Calculated properties

Compound, Case, Functional, Remark, Result
bare Cu(111), "reaction CoCp2 → C10H9Co* + H* (by C-H scission; CoCp2 = bis(cyclopentadienyl)cobalt) at a full inhibitor layer of butanethiol (bound by BuSH → C4H9S* + ½ H2; 6.1 per nm²), 1.48 nm² cell, gas at 10 Pa", transition-state theory on rev-vdW-DF2//r²SCAN+rVV10, "not checked against measurements; a structure isn't fully relaxed; a surface atom is drawn up, over an unknown barrier; from a constrained structure, not a true saddle; includes a rearrangement of the surface; the final products' energy is unknown; the inhibitors move aside, over an unknown barrier; with estimated vibrations", "log₁₀ of the net reaction rate per surface site (s⁻¹) at 150 °C, side reactions ignored -44.5; log₁₀ of the net reaction rate per surface site (s⁻¹) at 250 °C, side reactions ignored -36.3; log₁₀ of the net reaction rate per surface site (s⁻¹) at 350 °C, side reactions ignored -30.6"
the gas-phase reaction GeMe3(OMe) → GeHMe3 + HCHO, -, CCSD(T)//PBE0-D3(BJ), not checked against measurements, "ΔH‡ (298 K), one step 274.1 kJ/mol"
the reaction Ir(acac)(CO)2(g) + 3/2 O2(g) → Ir(s) + 7 CO(g) + 7/2 H2(g), acac: acetylacetonate, r²SCAN+rVV10//rev-vdW-DF2, "this method missed its lab check, putting depositions too far uphill", "ΔE_rxn (electronic) 3.04 eV; Gibbs reaction energy at 200 °C, all gases at 1 bar each -3.48 eV; Gibbs reaction energy at 300 °C, all gases at 1 bar each -4.62 eV; Gibbs reaction energy at 400 °C, all gases at 1 bar each -5.76 eV"
an O vacancy with added 2 H near the interface of amorphous Al2O3 on amorphous InGaZnO4, 5.1 Å into the amorphous Al2O3 from interface 1, HISS, one site in one model; a nearby site is lower; a lower state of another sort isn't counted; a lower structure may be missing; not checked against measurements, "E_B (positive = exothermic binding) from 2 atomic H, same charge +2 on both sides of the reaction 5.64 eV; E_b relative to 2 free H atoms (positive if bound), E_F at the CBM of a-InGaZnO4 5.64 eV"